Calculated properties

Crystal & Space group & Case & Method & Remark & Result \\
\hline
hexagonal GaN & - & uniaxial ε_[11-20] = +2.4%, ε⊥ = 0 & rMS-RPBEl & - & energy relative to the unstrained cell 5.783 meV/atom; uniaxial stress, positive in tension 7.805 GPa \\
In2Al2As3Sb & R3m & +2% uniaxial strain along [1-100] & SG4 & - & energy relative to the unstrained cell 1.933 meV/atom; uniaxial stress, positive in tension 1.323 GPa \\
rhombohedral BaBiO3 & R-3 & +1.12% shear strain between [1-100] and [0001] & PBEsol & doubtful: the cells may differ in a second way, such as a distortion that only some of them made, so their differences needn't come from the stated change & energy relative to the unstrained cell -0.911 meV/atom; shear stress 0.183 GPa \\
C2BiO3 & C2/m & -2.4% biaxial strain in the (100) plane & r2SCAN+D3(BJ) & - & energy relative to the unstrained cell 7.390 meV/atom; mean in-plane stress, positive in tension -3.688 GPa \\
Mo3Cr & Immm & +1% biaxial strain in the (001) plane & SevenNet-0 (machine-learned potential) & doubtful: it relaxed to a cell whose proportions differ from the given one's by over 8% & energy relative to the unstrained cell 1.911 meV/atom; mean in-plane stress, positive in tension 2.070 GPa \\
Ga2Al4PNAs4 & Cm, no. 8 & [001], [010] shear strain component = +4.5% & PBEsol & - & energy relative to the unstrained cell 6.292 meV/atom; shear stress 2.253 GPa \\
Y6MoO12 & R-3, no. 148 & [11-20], [1-100] shear strain component = +3% & r2SCAN & - & energy relative to the unstrained cell 2.313 meV/atom; shear stress 1.836 GPa \\
alpha-quartz SiO2 & - & [1-100], [0001] shear strain component = +6.75% & rigid-ion Morse (force field) & - & energy relative to the unstrained cell 9.453 meV/atom; shear stress 3.613 GPa \\
SO3 & P21/c, no. 14 & ε_biax = +2% in the (010) plane & r2SCAN+rVV10 & - & energy relative to the unstrained cell 0.903 meV/atom; mean in-plane stress, positive in tension 0.516 GPa \\
SrNi2Si2 & I4/mmm & -1.2% biaxial strain in the (001) plane & MACE-MPA-0 (machine-learned potential) & - & energy relative to the unstrained cell 2.057 meV/atom; mean in-plane stress, positive in tension -1.632 GPa \\
ordered ZnSn0.5Si0.5O3 & R3, no. 146 & ε_biax = +2.4% in the (11-20) plane & rigid-ion Morse (force field) & - & energy relative to the unstrained cell 12.12 meV/atom; mean in-plane stress, positive in tension 7.683 GPa \\
ordered Sc0.25Ga0.25Al0.5N & P-42m, no. 111 & ε_biax = +0.5% in the (001) plane & SCAN+rVV10 & - & energy relative to the unstrained cell 0.416 meV/atom; mean in-plane stress, positive in tension 1.092 GPa \\
Al6P5As & P-4m2 & -0.8% uniaxial strain along [001] & GFN1-xTB (tight binding) & - & energy relative to the unstrained cell 0.277 meV/atom; uniaxial stress, positive in tension -0.509 GPa \\
Ag2CdSnSe4 & I-42m, no. 121 & ε_biax = +3% in the (110) plane & r2SCAN & - & energy relative to the unstrained cell 11.43 meV/atom; mean in-plane stress, positive in tension 2.182 GPa \\
Ag2Cu2TiTe4 & I-42m, no. 121 & ε_biax = +1.5% in the (001) plane & PBEsol & - & energy relative to the unstrained cell 2.286 meV/atom; mean in-plane stress, positive in tension 0.949 GPa \\
3R-YCuO2 & - & under uniaxial strain of -1% in the [11-20] direction & LDA & - & energy relative to the unstrained cell 0.784 meV/atom; uniaxial stress, positive in tension -1.599 GPa \\
ScSbSe3 & P21/m, no. 11 & uniaxial ε_[100] = +2%, ε⊥ = 0 & r2SCAN+D3(BJ) & - & energy relative to the unstrained cell 2.647 meV/atom; uniaxial stress, positive in tension 1.558 GPa \\
ordered In0.5Ga0.5Sb0.75As0.25 & P3m1, no. 156 & ε_biax = -1.5% in the (0001) plane & PET-MAD-S 1.6 (machine-learned potential) & - & energy relative to the unstrained cell 4.188 meV/atom; mean in-plane stress, positive in tension -1.494 GPa \\
zinc blende ZnSe & - & uniaxial ε_[110] = +1%, ε⊥ = 0 & r2SCAN & - & energy relative to the unstrained cell 0.693 meV/atom; uniaxial stress, positive in tension 1.114 GPa \\
Ba2ZrPbO6 & Fm-3m, no. 225 & under uniaxial strain of -0.5% in the [111] direction & r2SCAN & - & energy relative to the unstrained cell 0.235 meV/atom; uniaxial stress, positive in tension -0.992 GPa \\
Sr2SiF8 & C2/m, no. 12 & under uniaxial strain of +1% in the [001] direction & TM & - & energy relative to the unstrained cell 0.276 meV/atom; uniaxial stress, positive in tension 1.147 GPa \\
α-Sb2Te3 & - & [11-20], [0001] shear strain component = +1.2% & rVV10 & - & energy relative to the unstrained cell 0.414 meV/atom; shear stress 0.325 GPa \\
CdAlGaSe3Te & P1 & -1.5% biaxial strain in the (100) plane & PET-MAD-S 1.6+D3(BJ) (machine-learned potential) & - & energy relative to the unstrained cell 2.928 meV/atom; mean in-plane stress, positive in tension -1.161 GPa \\
ordered Mg0.4Zn0.6Se0.8Te0.2 & R3m, no. 160 & uniaxial ε_[1-100] = -3.6%, ε⊥ = 0 & PBEsol & - & energy relative to the unstrained cell 8.801 meV/atom; uniaxial stress, positive in tension -3.152 GPa \\
AgCuSb & F-43m & -4.5% biaxial strain in the (001) plane & r2SCAN & doubtful & energy relative to the unstrained cell 22.86 meV/atom \\
ordered Zn1.5Hg0.5WO4 & P1, no. 1 & under uniaxial strain of +1.2% in the [001] direction & PBEsol & - & energy relative to the unstrained cell 0.353 meV/atom; uniaxial stress, positive in tension 0.681 GPa \\
ordered Ga0.2Al0.8P & I-4, no. 82 & ε_biax = -0.5% in the (110) plane & TM & - & energy relative to the unstrained cell 0.526 meV/atom; mean in-plane stress, positive in tension -0.821 GPa \\
ZrS3 & P21/m, no. 11 & under uniaxial strain of +1.5% in the [010] direction & LDA & - & energy relative to the unstrained cell 1.818 meV/atom; uniaxial stress, positive in tension 2.143 GPa \\
ordered Cs0.5K0.5Br0.5I0.5 & R3m, no. 160 & uniaxial ε_[0001] = +2%, ε⊥ = 0 & SCAN+rVV10 & - & energy relative to the unstrained cell 1.000 meV/atom; uniaxial stress, positive in tension 0.399 GPa \\
w-BN & - & under uniaxial strain of -1.2% in the [1-100] direction & PET-OMat-S (machine-learned potential) & - & energy relative to the unstrained cell 2.393 meV/atom; uniaxial stress, positive in tension -10.84 GPa \\
ScAl2N3 & I-4m2, no. 119 & under uniaxial strain of +2% in the [001] direction & PBEsol & - & energy relative to the unstrained cell 1.992 meV/atom; uniaxial stress, positive in tension 2.885 GPa \\
ordered BeSn0.5Si0.5As2 & I-4, no. 82 & ε_biax = +1.6% in the (110) plane & r2SCAN & - & energy relative to the unstrained cell 5.590 meV/atom; mean in-plane stress, positive in tension 2.651 GPa \\